Computed values

Crystal	Symmetry	Functional	Heat of formation [eV atom⁻¹]
O5 P1 Ta1	Pnma	r2SCAN	-2.81